Calculated properties

At the PET-MAD-S 1.6 (machine-learned potential) level, beta-ruthenium tetraphosphide(001) (P-1, No. 2) (thickness t = 11.7 Å) shows a surface formation energy of 1.48 J m⁻².
According to GGA-PBEsol, BaMn2Sb2(101) (I4/mmm, No. 139) (thickness t = 4.2 Å) (remark: not the ground state) has a surface formation energy of 0.75 J m⁻².
When InP (F-43m) is measured, the surface energy is 0.86 J/m² ((110) face, fracture surface energy). According to Vashishta (force field), WZ indium phosphide(11-20) (thickness t = 8.3 Å) has a surface formation energy of 0.52 J m⁻².
According to GGA-PBEsol, the (100) surface of Hf2CSi (Pmn21) (8.0 Å film) has a surface formation energy of 2.30 J m⁻².
At the BLYP level, the (11-20) surface of MgZnO2 (P3m1) (6.6 Å film) (remark: doubtful: it includes the strain energy of another functional's geometry) shows a surface formation energy of 1.03 J m⁻².
According to MACE-MPA-0 (machine-learned potential), WCoCuAl(110) (P4mm, No. 99) (thickness t = 7.9 Å) has a surface formation energy of 2.11 J m⁻².
According to GGA-PBE, rocksalt barium sulfide(001) (thickness t = 9.6 Å) has a surface formation energy of 0.31 J m⁻².
According to DFT-LDA, tetragonal tungsten trioxide(100) (P4/ncc, No. 130) (thickness t = 7.9 Å) (remark: doubtful: it includes the strain energy of another functional's geometry) has a surface formation energy of 1.20 J m⁻².
At the GGA-PBE level, corundum-type titanium(III) oxide(0001) (thickness t = 9.3 Å) shows a surface formation energy of 1.54 J m⁻².
According to SevenNet-l3i5 (machine-learned potential), GeSi2C2Sn(100) (Imm2, No. 44) (thickness t = 6.2 Å) has a surface formation energy of 1.31 J m⁻².
At the PET-OMat-S (machine-learned potential) level, a (100)-oriented surface of TaAs2 (tantalum diarsenide) (C2/m, No. 12) (thickness t = 4.1 Å) shows a surface formation energy of 0.89 J m⁻².
At the GGA-PBEsol level, the (001) surface of PtCu4 (Immm) (13.0 Å film) shows a surface formation energy of 2.05 J m⁻².
At the GGA-PBE level, marcasite-type copper diselenide(010) (thickness t = 6.1 Å) (remark: doubtful: it includes the strain energy of another functional's geometry) shows a surface formation energy of 0.15 J m⁻².
At the DFT-LDA level, the (111) surface of cubic Ag2O (Pn-3m) (5.4 Å film) (remark: doubtful: it includes the strain energy of another functional's geometry) shows a surface formation energy of 0.79 J m⁻².
In experiments on TiO2 (rutile, P42/mnm), the mean surface energy is 2.2 J/m² (anhydrous surface). According to GGA-PBE, rutile titanium dioxide(100) (P42/mnm, No. 136) (thickness t = 11.5 Å) (remark: doubtful: it includes the strain energy of another functional's geometry) has a surface formation energy of 0.67 J m⁻².
At the SevenNet-l3i5+D3(BJ) (machine-learned potential) level, InAlPAs(010) (Cc, No. 9) (thickness t = 8.2 Å) shows a surface formation energy of 0.87 J m⁻².
According to GGA-PBEsol, GaBP2(11-20) (P3m1, No. 156) (thickness t = 7.0 Å) has a surface formation energy of 0.62 J m⁻².
At the GGA-PBE level, Mg2Zn(001) (C2/c, No. 15) (thickness t = 12.4 Å) shows a surface formation energy of 0.58 J m⁻².
According to r²SCAN, the (100) surface of CsRbO2 (Imm2) (10.5 Å film) has a surface formation energy of 0.42 J m⁻².
According to GGA-PBEsol, HfZrN2(001) (I41/amd, No. 141) (thickness t = 6.8 Å) (remark: doubtful: it includes the strain energy of another functional's geometry) has a surface formation energy of 1.71 J m⁻².
At the GGA-PBEsol level, tetragonal calcium tungstate(001) (thickness t = 11.5 Å) (remark: doubtful: it includes the strain energy of another functional's geometry) shows a surface formation energy of 0.58 J m⁻².
According to MACE-MPA-0 (machine-learned potential), MgSnSSe(11-20) (R3m, No. 160) (thickness t = 5.9 Å) has a surface formation energy of 0.31 J m⁻².
According to GGA-PBEsol, In2PSb(11-20) (R-3m, No. 166) (thickness t = 7.9 Å) has a surface formation energy of 0.59 J m⁻².
As measured, Fe (δ, Im-3m) has a mean surface energy of 1.91 J/m² (at melting point, in argon, zero creep). At the MEAM (force field) level, a (001)-oriented surface of Fe (iron) (Fm-3m, No. 225) (thickness t = 3.4 Å) shows a surface formation energy of 2.30 J m⁻².
At the Tersoff (force field) level, the (100) surface of CSi2 (Imm2) (6.4 Å film) shows a surface formation energy of 1.65 J m⁻².
According to vdW-DF2, Cu3Se2(100) (P-421m, No. 113) (thickness t = 12.5 Å) (remark: doubtful: it includes the strain energy of another functional's geometry) has a surface formation energy of 0.80 J m⁻².
At the PET-OMat-S (machine-learned potential) level, TaCr2(10-10) (P63/mmc, No. 194) (thickness t = 4.2 Å) shows a surface formation energy of 3.14 J m⁻².
At the GGA-PBE level, Ti2HfCN2(010) (Immm, No. 71) (thickness t = 8.9 Å) shows a surface formation energy of 1.32 J m⁻².
At the MACE-MPA-0 (machine-learned potential) level, the (11-20) surface of InGaPSb (R3m) (8.6 Å film) shows a surface formation energy of 0.26 J m⁻².
According to RPBE, Cd2SeTe(11-20) (P3m1, No. 156) (thickness t = 4.5 Å) (remark: doubtful: it includes the strain energy of another functional's geometry) has a surface formation energy of 0.08 J m⁻².
At the GGA-PBEsol level, Ti2Co3Al3(11-20) (R3m, No. 160) (thickness t = 5.5 Å) shows a surface formation energy of 1.55 J m⁻².
According to GGA-PBEsol, KIn2Ga2(100) (I4/mmm, No. 139) (thickness t = 9.2 Å) has a surface formation energy of 0.55 J m⁻².